Calculated properties

Formula & Symmetry & System & Theory & Result \\
\hline
SnMg$_{2}$GeP$_{4}$ & I-4 & copper-for-tin substitution (CuSn) & r²SCAN, against HSE06's band edges & donor depth below E$_{c}$ 2.13 eV; E$_{A}$ − E$_{V}$ 0.70 eV; defect emission peak energy 1.41 eV; classical barrier for nonradiative carrier capture 3.10 eV \\
TiAl$_{8}$Sc$_{7}$F$_{48}$ & R-3 & - & r²SCAN & V/N 13 Å³/atom \\
Bi$_{2}$Ca$_{3}$Se$_{6}$ & R-3m & - & r²SCAN+rVV10 & magnetic moment 0.0 μB/atom \\
Bi$_{3}$SbTe$_{6}$ & R3m & - & HSE06 & theoretical lowest direct bandgap 0.78 eV \\
AgHg2GaTe4 & I-42m & - & r²SCAN+rVV10 & incompressibility 46 GPa \\
orthorhombic TmPdGa$_{2}$ (021) surface & Cmcm & - & r²SCAN & electron work function 3.7 eV \\
cinnabar-type HgSe & P3221 & Cu on Hg's site & the study of a defect (r²SCAN+rVV10, along one configuration coordinate) & defect emission linewidth (FWHM) at room temperature 0.24 eV; Huang–Rhys parameter S of the defect center 19.4 \\
PtGe$_{64}$(10-11) & R-3m & - & PBEsol & specific surface energy 0.9 J/m2 \\
Mo$_{3}$Sc$_{2}$O$_{12}$ & Pbcn & - & HSE06 & theoretical lowest direct bandgap 5.25 eV; theoretical E$_{g}$^SOC 5.14 eV \\
Ta$_{2}$Te$_{3}$ & C2/m & - & r²SCAN+D3 & modulus of rigidity (G) 27 GPa; Young's modulus E 67 GPa \\
CoCu$_{2}$B$_{2}$O$_{6}$ & P2$_{1}$/c & - & r²SCAN+U & magnetic moment 0.0 μB/atom \\
Mg3Ir4Sn & Pmmm & - & r²SCAN & V/N 15 Å³/atom \\
wurtzite InSb & P6$_{3}$mc & chromium-for-indium substitution (CrIn) & the study of a defect (r²SCAN+rVV10, against HSE06's band edges) & defect formation energy for a midgap Fermi level, minimized over the allowed atomic chemical potentials 1.38 eV \\
CsCl-type PdLi & - & - & PBEsol & magnetic moment 0.0 μB/atom \\
Co$_{3}$W & P-6m2 & - & r²SCAN & largest site-resolved magnetic moment 1.98 μB; spontaneous magnetization 0.00 T; spin polarization ratio at the Fermi energy (absolute value) 0.00 %; energetic preference for ferromagnetism over the lowest-lying alternative ordering -5 meV per magnetic atom \\
hR24-WB$_{3}$ & - & - & r²SCAN & modulus of rigidity (G) 254 GPa; Young's modulus E 595 GPa \\
In$_{3}$Ag$_{4}$Li$_{2}$ & C2/m & - & r²SCAN & magnetic moment 0.0 μB/atom \\
VTaGeC & P-3m1 & - & r²SCAN & V/N 13 Å³/atom \\
HoSbTe$_{3}$(11-20) & R3m & - & r²SCAN & r²SCAN adsorption energy E$_{ads}$ of molecularly adsorbed H$_{2}$ -0.24 eV \\
Zr$_{23}$HfN$_{12}$ & Pmm2 & - & r²SCAN & incompressibility 184 GPa \\
MoPt2 & Immm & - & r²SCAN & formation energy from the elements -0.4 eV atom⁻¹ \\
PtTa$_{5}$ & C2/m & - & r²SCAN & magnetic moment 0.0 μB/atom \\
ZnSmPO & R-3m & - & r²SCAN & V/N 17 Å³/atom \\
Li5AlCl8 & Cmmm & - & r²SCAN+rVV10 & calculated density 2.22 g/cc; decomposition energy (negative if stable) 3 meV/atom; cohesive energy of the solid 3.64 eV atom⁻¹ \\
BiPd$_{2}$Sb & P-6m2 & - & r²SCAN+rVV10 & formation energy from the elements -0.4 eV atom⁻¹ \\
Mg$_{4}$Cu$_{8}$Ge$_{4}$SbTe$_{15}$(210) & Cm & - & r²SCAN & specific surface energy 0.4 J/m2 \\
OsPbO$_{3}$ & Fd-3m & - & r²SCAN+rVV10 & calculated density 10.81 g/cc; decomposition energy (negative if stable) 73 meV/atom; cohesive energy of the solid 5.21 eV atom⁻¹; DOS(E$_{F}$) 0.46 per eV per atom \\
ZrHf$_{3}$N(11-2) & P2/m & - & r²SCAN+rVV10 & specific surface energy 2.2 J/m2 \\
ZrHf$_{2}$C$_{2}$(0001) & R-3m & - & r²SCAN & specific surface energy 1.8 J/m2 \\
In$_{2}$Cu$_{2}$TeS$_{3}$(11-1) & C2 & - & r²SCAN & specific surface energy 0.4 J/m2 \\
monoclinic Ga$_{2}$O$_{3}$ & - & strontium-for-gallium substitution (SrGa) & r²SCAN, against HSE06's band edges & E$_{A}$ − E$_{V}$ 1.33 eV; ionization energy of the deepest defect level, measured from the nearer band edge 1.33 eV \\
Pt2S3 & R-3m & (0001) surface & r²SCAN+rVV10 & specific surface energy 0.2 J/m2 \\